Crystal, System, Method, Remark, Result
(3-dimethylaminopropyl)dimethylindium adsorbed on bare β-Ga2O3(010), "intact molecule, surface coverage 0.73 nm^-2", r2SCAN+rVV10, "partly dissociated, with a bond stretched by over 18%; the surface is metastable, as it has a lower form; at best metastable, as a reacted form is lower in r2SCAN+rVV10", "Bader charge on the adsorbate (net, positive for electron loss) 0.41 e; adsorbate-induced shift of the vacuum level -1.43 eV"
HfI4 adsorbed on β-Si3N4(0001) with 6.0 NH2 and 6.0 NH per nm², "coverage 0.67 per nm², intact", r2SCAN+rVV10, -, "Bader charge on the adsorbate (net, positive for electron loss) -0.09 e; adsorbate-induced shift of the vacuum level 1.50 eV"
CH3CC(ads) on CoSi(100) with Co/Si termination, -, rev-vdW-DF2, -, Bader charge on the adsorbate (net) -0.92 e; work function change upon adsorption at one adsorbate per 1.17 nm² -0.34 eV; highest harmonic vibrational frequency of the adsorbate 3005 cm^-1
"MgCp2 adsorbed on a free monolayer of MoS2, with one top S in 16 missing", "intact molecule, surface coverage 0.72 nm^-2", r2SCAN+rVV10, -, "Bader charge on the adsorbate (net, positive for electron loss) -0.01 e; adsorbate-induced shift of the vacuum level -0.11 eV"